Calculated properties

Compound; Space group; System; Functional; Remark; Result
low quartz (SiO₂); -; Ga_Si–N_O pair, charge -1, C1 symmetry, local vibrational mode: the only one, mainly a stretch of Si-N, in a phonon gap; PBEsol at r2SCAN's lattice; its lab check passed, but had no case like this; harmonic wavenumber 966 cm-1
zincblende SiGe; -; Bᵢ center, an ordered alloy, charge +1, C3v symmetry, local vibrational mode: the 3rd highest of 3 found about its light atoms, mostly of atoms other than the defect's B, 2-fold degenerate, in a phonon gap; RPBE at r2SCAN's lattice; "its lab check passed, but had no case like this; the structure may be metastable in r2SCAN; further local modes may be missing"; harmonic wavenumber (64-site cell, one k-point) 258 cm-1
4H-SiC; No. 186; Hᵢ center, 4H polytype, charge -1, C3v symmetry, local vibrational mode: the 2nd highest of 2, 2-fold degenerate; PBEsol at r2SCAN's lattice; -; harmonic wavenumber (96-site cell, one k-point) 1410 cm-1
clean AlN(10-10); -; band of the N-H stretch of NH bonded to three Al (one mode per cell) at the reacting site after the step N2H4(g) → N2H3* + H* (at two bonded surface atoms (bare Al and bare N)), 1.2 nm² cell; rev-vdW-DF2; the product may have lower forms; harmonic wavenumber 3315 cm-1
α-Al2O3; R-3c; vacancy of Al next to interstitial H, charge -2, C1 symmetry, local vibrational mode: the 2nd highest of 3, a bend or wag of H across its bond to O; r2SCAN meta-GGA; -; "harmonic wavenumber 1071 cm-1; harmonic wavenumber (¹⁸O in place of ¹⁶O at an O 0.99 Å from the defect's H) 1066 cm-1"
hydroxylated cubic bixbyite In₂O₃(111) at a bridging OH coverage of 3.4 per nm²; -; band of the O-H stretch of OH bonded to two In (one mode per cell) at the reacting site before the step O-H* + HfCl4 → O-HfCl3* + HCl, 1.8 nm² cell; DFT (PBEsol); such values missed their lab check in r2SCAN+rVV10; harmonic wavenumber 3702 cm-1
OH-covered monoclinic HfO₂(1̄11) (2.3 terminal OH nm⁻², 2.3 bridging OH nm⁻²); -; "band of the torsion of OH bonded to Hf (mixed with the Hf-O stretch of OH bonded to Hf; one mode per cell) at the reacting site before the step O-H* + SiMe3(NMe2) → O-SiMe3* + HNMe2, 1.3 nm² cell"; DFT (PBEsol); such values missed their lab check in r2SCAN+rVV10; harmonic wavenumber 537 cm-1
adsorbate-free Si(001)-(2x1); -; "band of the rock of CH3 bonded to Si (mixed with the wag of SiH2 bonded to C and Si; 2 modes per cell) at the reacting site after the step SiH3CH3(g) → SiH2CH3* + H* (at the two atoms of one dimer (bare Si and bare Si)), 2.4 nm² cell"; DFT (PBEsol); the product may have lower forms; harmonic wavenumber (intensity-weighted mean) 824 cm-1
β-Si3N4(0001) with 6.0 NH2 and 6.0 NH per nm²; -; "band of the umbrella of CH3 bonded to N (mixed with the antisymmetric deformation of CH3 bonded to Si; 2 modes per cell) at the reacting site after the step N-H* + SiMe3(NMe2) → N-SiMe2(NMe2)* + CH4, 1.5 nm² cell"; rev-vdW-DF2; "such values missed their lab check in r2SCAN+rVV10; the product may have lower forms"; harmonic wavenumber (intensity-weighted mean) 1407 cm-1
H-terminated Ge(100)-(2×1) (one H per dimer atom); -; band of the symmetric C-H stretch of CH2 bonded to C and N (2 modes per cell) at the reacting site after the step Ge-H* + Hf(NEtMe)4 → Ge-Hf(NEtMe)3* + HNEtMe, 1.3 nm² cell; DFT (PBEsol); the product may have lower forms; harmonic wavenumber (intensity-weighted mean) 2857 cm-1
beta-Ga2O3; C2/m; C on O's site next to C on O's site, charge -2, at a 3-fold site of O, Ci but nearly C2h symmetry, local vibrational mode: the highest of 3, shared by the defect's C and C; r2SCAN meta-GGA; its lab check passed, but had no case like this; "harmonic wavenumber 902 cm-1; harmonic wavenumber (¹³C in place of ¹²C at both of the defect's C) 867 cm-1"
InP; -; N_P–V_P pair, charge +3, Cs symmetry, local vibrational mode: the highest of 3, mainly a stretch of In-N; PBEsol at r2SCAN's lattice; -; harmonic wavenumber (64-site cell, one k-point) 493 cm-1
gaseous CFCl⁺; -; doublet, cation of: chlorofluoromethylene; ωB97X-D3(BJ); -; "harmonic wavenumber (mode 1 of 3 in ascending order) 481 cm-1; harmonic wavenumber (mode 2 of 3 in ascending order) 963 cm-1; harmonic wavenumber (mode 3 of 3 in ascending order) 1558 cm-1"
gaseous HfClBr⁻; -; doublet, anion of: bromochlorohafnium; ωB97X-D3(BJ); -; "harmonic wavenumber (mode 1 of 4 in ascending order) 39 cm-1; harmonic wavenumber (mode 2 of 4 in ascending order) 40 cm-1; harmonic wavenumber (mode 3 of 4 in ascending order) 212 cm-1; harmonic wavenumber (mode 4 of 4 in ascending order) 319 cm-1"
gaseous AlOCl; -; name: chlorooxoaluminium; ωB97X-D3(BJ); -; "harmonic wavenumber (mode 1 of 4 in ascending order) 188 cm-1; harmonic wavenumber (mode 2 of 4 in ascending order) 189 cm-1; harmonic wavenumber (mode 3 of 4 in ascending order) 505 cm-1; harmonic wavenumber (mode 4 of 4 in ascending order) 1153 cm-1"
C; Fd-3m; interstitial H next to interstitial H, charge 0, C3v symmetry, local vibrational mode: the highest of 3, shared by the defect's H and H; r2SCAN meta-GGA; -; "harmonic wavenumber 3824 cm-1; harmonic wavenumber (D in place of H at both of the defect's H) 2780 cm-1; harmonic wavenumber (¹³C in place of ¹²C at a C 1.02 Å from the defect's H) 3818 cm-1"